DFT results

crystal  symmetry  case  theory  remark  result
H-terminated Si(110) (one H per surface Si) after addition of 4.8 HCl per nm²  -  recoil ejection of H from the surface, kick along the outward normal to the H atom, which has 1 H-Si bond to the surface and lies 0.81 Å below the highest atom, 1.25 nm² cell at 0 K  r2SCAN molecular dynamics  this method missed its lab check on differences between elements' cohesive energies; from the kinematics of one elastic head-on hit from behind, so not a sputtering threshold  minimum He ion energy to give the threshold recoil 6.51 eV; minimum Ne ion energy to give the threshold recoil 23.1 eV; minimum Ar ion energy to give the threshold recoil 43.6 eV; minimum Kr ion energy to give the threshold recoil 89.1 eV; minimum Xe ion energy to give the threshold recoil 138 eV; minimum electron energy to give the threshold recoil 1.92 keV
reaction Al(N(CH3)2)3* → Al(N(CH3)2)2* + N(CH3)2* on Al-terminated θ-CuAl2(001) precovered with 2.2 acac per nm²  -  1.83 nm² cell, acac: acetylacetonate  optB88-vdW//rev-vdW-DF2  the same calculation in rev-vdW-DF2 missed its lab check on clean surfaces' barriers; the surface itself rearranges; the layer rearranges into a higher form than its reference, and a lower one may exist; the layer has a lower arrangement that the search missed  activation barrier from the adsorbed reactant 1.69 eV
alpha-aluminum fluoride  -  Bi replacing Al  HSE  spin-orbit coupling matters here, and is left out; the carriers may be the host's own; a charge may not be stable; the host's gap may be too narrow  transition level above valence band (+2/+1) 1.71 eV; transition level below conduction band (+2/+1) 8.84 eV
interstitial H near the Ge(001)/Al2O3 interface  -  4.6 Å into the amorphous Al2O3 from interface 1, the upper (001) face of Ge against Al2O3, bonded to 1 O at charge +1, bonded to 2 Al at charge -1, Fermi level at the VBM of Ge, against H2 molecules  HISS  one site in one model; includes a wider rearrangement of the stack; not checked against measurements  formation energy (charge +1) -1.45 eV
strontium and tantalum co-doped HfO2, monoclinic P21/c polymorph, 6.25% and 12.5% of cation sites respectively  -  stress-free, one quasi-random Hf26Ta4Sr2O64 cell  r2SCAN+rVV10  -  mean static permittivity (at fixed strain) 18.7; lowest principal static permittivity (at fixed strain) 15.0; middle principal static permittivity (at fixed strain) 19.9; highest principal static permittivity (at fixed strain) 21.2
α-quartz silica  -  Zr–Ga defect pair (Zr(Si)–Ga(Si)), charge 0, spin 1/2, about C1 symmetry, nucleus: Si with 4 O at 1.60 to 1.62 Å, 3.46 Å from the atom with the most spin  r2SCAN on HSE06 geometries  HSE06, which gave the structure, may spread the hole too far  net spin on the atom (in its Voronoi cell) -0.001 electrons
α-quartz germanium dioxide  P3121  Y–F defect pair (Y(Ge)–F(O)), in its lowest form at each charge  r²SCAN  not checked against measurements  relaxation volume (charge 0) 17.0 Å³; slope of the formation energy with tensile biaxial strain in the (001) plane (charge 0) -58 meV/%; slope of the formation energy with tensile strain under uniaxial stress along [100] (charge 0, minimum over orientations) -48 meV/%; slope of the formation energy with tensile strain under uniaxial stress along [100] (charge 0, maximum over orientations) 12 meV/%
a free-standing (100) film of 8 cation layers cut from rock salt (Fm-3m) MgO  -  2×2 cell, with 4 HF taken up on each face per 35 Å² cell  PBEsol on r2SCAN+rVV10 geometries  not checked against measurements; sensitive to the arrangement of H  magnitude of the difference between its faces' vacuum levels 0.00 eV
amorphous In-Ga-Zn oxide (In:Ga:Zn = 2:1:3)  -  Zn atom (bonded to 4 O; 3.25 Å from the defect) at an O vacancy (charge +2; the missing O was bonded to 3 In and 1 Zn; nearest metals In at 2.2 Å, Zn at 2.4 Å, In at 2.4 Å, In at 2.5 Å and Zn at 2.8 Å)  HSE06 on r2SCAN geometries  such values missed their lab check; a learned potential made the glass; the sign means little, as η is near 1  quadrupole coupling C_Q of ⁶⁷Zn -27.8 MHz
amorphous In-Ga oxide (In:Ga = 2:1)  -  O atom (bonded to 2 In and 1 Ga at 1.79 to 2.13 Å), defect-free, quenched sample 3  HSE06 on r2SCAN geometries  such values missed their lab check; a learned potential made the glass  quadrupole coupling C_Q of ¹⁷O 5.32 MHz
a-In-Zn-O (cation ratio In:Zn = 1:5)  -  In atom (bonded to 4 O; to 5 O without the defect; 2.71 Å from the defect) at an O vacancy (charge +2; the missing O was bonded to 3 In and 1 Zn; nearest metals In at 2.3 Å, In at 2.4 Å, In at 2.7 Å, Zn at 2.8 Å and Zn at 3.2 Å)  HSE06 on r2SCAN geometries  such values missed their lab check, which had only other elements; a learned potential made the glass  quadrupole coupling C_Q of ¹¹⁵In 225 MHz
ZnO (wurtzite), Ce content 2.08% of cation sites, compensating cation vacancies 2.08% of cation sites  -  stress-free, one quasi-random Zn46CeO48 cell  r2SCAN+rVV10  -  effective coordination number of Zn 4.0; mean bond length of Zn 1.966 Å; effective coordination number of Ce 4.4; mean bond length of Ce 2.204 Å; effective coordination number of O 3.9; mean bond length of O 1.969 Å
decomposition of surface-bound HCOOH to surface-bound CHOH and oxygen adatom on Pt(111)  -  -  RPBE//rev-vdW-DF2  not checked against measurements  reaction energy (each species adsorbed separately) 1.07 eV
TaN  Fm-3m  cleavage on the (111) plane, cut between atomic planes 1.27 Å apart, with Ta outermost on one side and N on the other  r²SCAN  in r2SCAN the structure is unstable, or nearly so, even before it's strained  traction (at a rigid opening of 0.15 Å) 19.2 GPa; traction (at a rigid opening of 0.3 Å) 32.1 GPa; traction (at a rigid opening of 0.45 Å) 39.8 GPa; traction (at a rigid opening of 0.6 Å) 42.6 GPa; traction (at a rigid opening of 0.8 Å) 40.3 GPa; traction (at a rigid opening of 1.05 Å) 32.4 GPa
zinc and molybdenum co-doped ZrO2, monoclinic P21/c polymorph, 3.12% and 3.12% of cation sites respectively  -  stress-free, one quasi-random Zr30ZnMoO64 cell  r²SCAN  not checked against measurements  energy relative to the polar Pca21 phase -45.7 meV per formula unit
pristine GaN(10-10)  -  C atom (bonded to O and Mo; one of 5 alike) of intact adsorbed Mo(CO)6, coverage 1.01 per nm²  r2SCAN on r2SCAN+rVV10 geometries  -  Bader charge of C (ground state) 0.74 e; range of the initial-state C 1s shifts over the like atoms (highest less lowest) 0.37 eV